First-principles data

r2SCAN gives SrGeF6(001) in No. 225 (12.6 Å thick) a surface energy σ of 0.3 J/m².
HSE12s predicts that the (010) surface of AuAsTe4 in C2/m (6.3 Å film) has a calculated direct gap E_g,dir of 0.220 eV.
rVV10 predicts that neutral Te on the S site (site 3 of 3) in ordered MoVS1.5Te2.5 in No. 156 (vs. pure elements, 36 atoms/cell) has a ΔE_f of 1.0 eV.
r2SCAN gives Sc2AgGa(110) in No. 123 (11.7 Å thick) a work function of 3.8 eV.
HSE06 predicts that a Bi dopant on an In site in InN (1/18 substitution) has a calculated width of the largest electronic gap close to E_F of 0.628 eV and a calculated HOMO-LUMO gap of 0.628 eV. As measured, undoped InN (wurtzite, P63mc) has a band gap of 0.7 eV (298 K, approximate).
HSE06 predicts that ordered InGaS0.5Te2.5 in No. 8 has a calculated width of the largest electronic gap close to E_F of 0.626 eV and a calculated HOMO-LUMO gap of 0.626 eV.
LDA gives Te substituting for S (site 2 of 2) in Al2S2ClBr in Cm (1 in 12) (remark: doubtful: it includes the strain energy of another functional's geometry) a substitutional energy of 1.5 eV.
PBEsol gives neutral La on the Al site in La2Cu3Al in No. 194 (vs. pure elements, 36 atoms/cell) a ΔE_f of 2.5 eV.